First-principles data

A Zn atom (neighbours O at 1.93, 2.02, 2.02 and 2.03 Å; nearest metal In at 2.94 Å; 2.39 Å from the defect) at an O vacancy (charge +2; the missing O was bonded to 2 Ga and 1 Zn; nearest metals Ga at 2.3 Å, Zn at 2.4 Å, Ga at 2.4 Å, Ga at 3.1 Å and In at 3.5 Å) in non-crystalline InGaZnO$_{4}$ was studied in r2SCAN ΔSCF (remark: not checked against measurements; a learned potential made the glass; without the cell's charged background, about 0.2 eV higher per unit of positive charge), where its ΔBE(Zn 2p) relative to the Zn mean in the defect-free film equals 0.45 eV.
The metal atom (of those within 4 Å) whose 1s level changes most at an O vacancy (charge +2) in amorphous In-Zn oxide (In:Zn = 1:3) was studied in HSE06 ΔSCF on r2SCAN geometries (remark: not checked against measurements; a learned potential made the glass; without the cell's charged background, about 0.2 eV higher per unit of positive charge; some sites include a lasting rearrangement of the glass), where its avg. ΔBE(Zn 2p) (15 Zn sites, vs. mean Zn BE of the defect-free film) equals 0.43 eV, its lowest Zn 2p chemical shift from the mean zinc binding energy in the defect-free film (15 sites where the atom is zinc) equals 0.03 eV, its Zn 2p core-level shift (CLS) from the mean Zn 2p BE of the defect-free film, maximum across the 15 sites that are Zn equals 0.70 eV, its average Zn 2p binding energy shift of the 7 Zn atoms coordinated by 3 O, with respect to the Zn average in the defect-free film equals 0.57 eV and its average Zn 2p binding energy shift of the 8 Zn atoms coordinated by 4 O, with respect to the Zn average in the defect-free film equals 0.31 eV.
Within HSE06 ΔSCF on r2SCAN geometries, a metal with a share of the trapped electrons at an O vacancy (charge 0) in amorphous mixed oxide of indium, gallium and zinc in the atomic proportions 2:1:2 (remark: not checked against measurements; a learned potential made the glass; some sites may ionize in a larger cell) is found to have an avg. ΔBE(Zn 2p) (7 Zn sites, vs. mean Zn BE of the defect-free film) of 0.03 eV, a lowest Zn 2p chemical shift from the mean zinc binding energy in the defect-free film (7 sites where the atom is zinc) of -0.29 eV, a Zn 2p core-level shift (CLS) from the mean Zn 2p BE of the defect-free film, maximum across the 7 sites that are Zn of 0.32 eV and a site-to-site variation (1σ) in the Zn 2p core-level shift across the 7 sites where the atom in question is Zn of 0.24 eV.
Within LAK ΔSCF on r2SCAN geometries, a Zn atom (neighbours O at 1.92, 2.12 and 2.13 Å; H at 1.72 Å; nearest metal Zn at 2.97 Å; 1.72 Å from the defect) at an O vacancy holding one H (charge -1; as H on metal; the missing O was bonded to 2 In and 2 Zn; nearest metals In at 1.7 Å, Zn at 1.9 Å, Zn at 2.0 Å, Zn at 2.6 Å and Zn at 3.3 Å) in amorphous mixed oxide of indium, gallium and zinc in the atomic proportions 1:1:2 (remark: not checked against measurements; a learned potential made the glass; it may ionize in a larger cell; metals trap two of the electrons, and in HSE06 such forms are almost never as stable as charge +1; includes a lasting rearrangement of the glass; without the cell's charged background, about 0.2 eV higher per unit of positive charge) is found to have a ΔBE(Zn 2p) relative to the Zn mean in the defect-free film of -0.14 eV.